DFT results

Q: What does GGA-PBEsol give for hexagonal Ta4Ru2C3N3 [P-62m, No. 189]?
A: The density is 13.23 g/cm³, the mean distance to the nearest neighbour is 2.185 Å, the lattice constant a is 5.063 Å, the lattice constant c is 5.674 Å and the mean distance from the Ru site to its 6 nearest neighbours is 2.250 Å.

Task: estimate the r²SCAN+D3(BJ) result for BaHg2SnO5 [P3m1].
Answer: density 9.430 g/cm³, mean distance to the nearest neighbour 2.355 Å, lattice constant a 3.524 Å, lattice constant c 12.07 Å and mean distance from the Ba site to its 6 nearest neighbours 2.657 Å